Simulation summary

diffusion of the pair of substitutional As and a vacancy on Si sites along the (112)[1-10] symmetric tilt grain boundary in C11b MoSi2 was studied in r2SCAN (remark: not checked against measurements), where its segregation energy referenced to the identical defect in bulk MoSi2 (negative values favor segregation) equals -1.89 eV.